Computed values

According to PBE, ordered In$_{0.5}$Al$_{0.5}$P in #156 has a polycrystalline shear modulus in the Voigt-Reuss-Hill approximation of 37.03 GPa, a Hill Young's modulus E$_{H}$ of 94.37 GPa, a stiffness matrix element C11 of 122.4 GPa, a stiffness matrix element C12 of 47.79 GPa and a stiffness matrix element C13 of 35.31 GPa.